PBEsol gives Ga6P3SbAs2 (space group Cm, No. 8) a softest optical mode frequency at q = 0 (negative if unstable) of 44.31 cm^-1.